Computed values

Task: estimate the r²SCAN+rVV10 result for Cs3LaO6Sb2 (P-3m1).
Answer: magnetization M 0.00 μB/atom

Task: estimate the Boltzmann equation in r²SCAN+rVV10, with Hg's mass set to 69.7 result for As4Ga4HgS (I-4) (temperature: 300, grain: 20, mass of: Hg, mass: 69.7).
Answer: relative coherence contribution to the lattice thermal conductivity at 300 K (BTE, r2SCAN, one element's mass changed) 2.68 %, Γ_4ph/Γ_total of heat-carrying phonons at 300 K (r2SCAN, BTE, mass of one element changed) 13.3 %, mean free path above which phonons carry half of the heat at 300 K (Boltzmann transport equation, r²SCAN, altered mass for one element) 152.3 nm, lattice thermal conductivity along the a axis at 300 K from the Boltzmann transport equation in r2SCAN with the atomic mass of one element changed 5.75 W/mK, b-axis lattice thermal conductivity at 300 K (BTE, r2SCAN) with the atomic mass of one element changed 5.75 W/mK and phonon thermal conductivity in the c direction at 300 K from the BTE with r2SCAN force constants and one element assigned a different mass 5.93 W/mK

Q: What does r²SCANh give for BeTe2Zn (I-42d)?
A: The cell volume per atom is 25.4 Å3/atom.

Task: estimate the DFT-r2SCAN result for As2RbRh2 (I4/mmm).
Answer: mass per unit volume 6.48 g/cm^3, formation energy ΔE_cp relative to the most competing phases -131 meV atom⁻¹, energy of cohesion 4.18 eV per atom and DOS(E_F) 0.30 per eV per atom

Task: estimate the DFT-r2SCAN result for Ir2SiY2 (C2/c).
Answer: magnetization M 0.00 μB/atom

Task: estimate the r²SCAN, with independent particles result for CsCl-type CdLa.
Answer: extinction coefficient κ of the film at a wavelength of 365 nm 2.14 and index of refraction of the film at 365 nm 1.48

Q: What does anisotropic Eliashberg theory in PBEsol give for BaPd2In3 (Cmcm)?
A: The anisotropic Eliashberg T_c is 0.3 K.

Q: What does DFT-r2SCAN give for CHfZr (C2/m)?
A: The magnetization M is 0.00 μB/atom.

Q: What does DFT-r2SCAN give for Ag2BeGeSe4 (I-4)?
A: The mass per unit volume is 5.53 g/cm^3, the formation energy ΔE_cp relative to the most competing phases is 7 meV atom⁻¹ and the energy of cohesion is 3.35 eV per atom.

Task: estimate the strained cells' levels (r²SCAN, without spin-orbit coupling) result for Ge4SeSnTe4 (R3m).
Answer: valence-band deformation potential 4.0 eV

Q: What does Boltzmann equation in r²SCAN+U give for Mo2O12Y5 (C2)?
A: The wave-like tunneling fraction of the lattice thermal conductivity at 300 K from the Boltzmann transport equation with r2SCAN+U is 37.00 % and the mean phonon Γ/ω (r2SCAN+U, 300 K) is 7.4 %.

Task: estimate the r²SCAN+U result for MoNb2O6 (P2/c) (remark: the magnetic order is undecided).
Answer: magnetization M 0.00 μB/atom

Q: What does DFT-HSE06 give for GaN2Sc (Pmc2_1)?
A: The κ_lat (a axis, 300 K, HSE06 BTE) is 50.46 W/mK, the lattice thermal conductivity along the b axis at 300 K from the Boltzmann transport equation with HSE06 is 37.00 W/mK, the κ_L,c (300 K, BTE, HSE06) is 50.03 W/mK, the κ-weighted median phonon MFP (HSE06, BTE, 300 K) is 108.7 nm, the mean phonon thermal conductivity κ_ph at 300 K for isotopically pure material (Boltzmann transport, HSE06) is 46.86 W/mK and the four-phonon scattering fraction for heat-carrying phonons at 300 K (BTE, HSE06) is 3.0 %.

Task: estimate the r²SCAN+rVV10, without spin-orbit coupling, averaged at 300 K, over all directions result for AgInMgTe3 (Cm).
Answer: average hole effective mass 0.54 mₑ

Q: What does DFT-r2SCAN give for InTi2V (Cmcm)?
A: The mass per unit volume is 6.15 g/cm^3, the formation energy ΔE_cp relative to the most competing phases is 22 meV atom⁻¹, the energy of cohesion is 4.27 eV per atom and the DOS(E_F) is 0.59 per eV per atom.

Task: estimate the DFT-HSE06 result for Ag2AlGaO4 (P-3m1).
Answer: theoretical smallest valence-to-conduction band separation at the same k-point 3.79 eV and theoretical electronic band gap E_g with SOC included 2.41 eV

Q: What does Meep, on r²SCAN give for CaFe3Al9 (C2/m)?
A: The wire-grid PER at 193 nm is 13.8 dB and the wire grid polarizer transmission (193 nm) is 32 %.

Task: estimate the DFT-HSE06 result for GdO8P2Tb (I-4m2) (remark: 4f levels left out).
Answer: theoretical E_gap 7.72 eV

Task: estimate the DFT-HSE06 result for Ge5Se6 (C2/m).
Answer: theoretical E_gap 0.00 eV

Task: estimate the DFT-r2SCAN result for the (301) surface of Sc3As2 (Pnma).
Answer: γ_surf 1.20 J/m^2

Task: estimate the r²SCAN+rVV10 result for NaCl-type HgPo.
Answer: E_form 0.01 eV per atom

In experiments on Mg2O4Si (Pnma), the linear thermal expansion coefficient is 10 10⁻⁶/K (forsterite, technical insulator ceramic).
Task: estimate the DFT-r2SCAN result for forsterite (Mg2O4Si).
Answer: mean linear thermal expansion coefficient at 300 K within the full quasi-harmonic approximation (r2SCAN) 9.4 10⁻⁶/K and proportion of the positive part of the thermal expansion coefficient α at 300 K cancelled by phonons with Grüneisen parameter γ < 0, from the r2SCAN functional 0.00 %

Q: What does r²SCAN+U give for As2BaNi2O8 (R-3)?
A: The thermal-conductivity-weighted median phonon mean free path Λ_50 at 300 K (Boltzmann transport, r2SCAN with Hubbard U) is 16.9 nm and the 4-phonon to total scattering rate ratio τ_4ph⁻¹/τ_tot⁻¹ for heat-carrying modes (phonon BTE, r2SCAN+U, 300 K) is 9.0 %.

Q: What does r²SCAN+rVV10, harmonic give for HfLiSe2 (P-3m1)?
A: The lowest optical phonon frequency ω_opt(Γ) in r2SCAN (< 0 if imaginary) is 153 1/cm, the ω_max(Γ) (r2SCAN, no LO-TO splitting) is 325 1/cm, the lowest cell-doubling phonon frequency (r2SCAN, negative if imaginary) is 39 1/cm, the frequency of the most unstable phonon mode from r2SCAN (negative, or 0 if all modes are stable) is -37 1/cm and the r²SCAN maximum phonon frequency ω_max is 325 1/cm.

Q: What does DFT-r2SCAN give for ORuZr6 (R-3)?
A: The magnetization M is 0.00 μB/atom.

Task: estimate the DD-RSH-CAM with spin-orbit coupling result for MgO6Sr2W (I4/m).
Answer: theoretical DD-RSH-CAM direct–fundamental gap difference E_g,dir − E_g 0.02 eV

Q: What does DFT-r2SCAN give for AlNa3P2 (Ibam)?
A: The magnetization M is 0.00 μB/atom.

Q: What does GW (G₀W₀@r²SCAN) give for orthorhombic InO4V (start: r²SCAN)?
A: The theoretical E_gap is 5.37 eV.

Task: estimate the r²SCAN+rVV10 result for Hg2S3Zn (Cmc2_1).
Answer: modulus of elasticity in shear 19 GPa and elastic modulus (E) 52 GPa

Q: What does r²SCAN+rVV10 give for LiLa3Ti4O12 (Cm)?
A: The degree of current spin polarization (negative when minority-spin dominated) is 0.00 %, the r.m.s. velocity on the Fermi surface is 2.69 10⁵ m/s, the smallest unscreened plasma frequency for any polarisation direction is 0.59 eV, the ρ × λ is 36.0 10⁻¹⁶ Ω m², the ρλ along the best axis is 24.7 10⁻¹⁶ Ω m² and the product of bulk resistivity and mean free path along the least favourable axis is 223.4 10⁻¹⁶ Ω m².

Task: estimate the Boltzmann equation in r²SCAN, with Pt's mass set to 59 result for CoF6Pt (R-3) (temperature: 300, mass of: Pt, mass: 59.0) (remark: without scattering by spins).
Answer: b-axis lattice thermal conductivity at 300 K (BTE, r2SCAN) with the atomic mass of one element changed 8.66 W/mK and phonon thermal conductivity in the c direction at 300 K from the BTE with r2SCAN force constants and one element assigned a different mass 13.43 W/mK

Task: estimate the DFT-HSE06 result for LiPbP3O9 (P-1).
Answer: theoretical smallest valence-to-conduction band separation at the same k-point 6.33 eV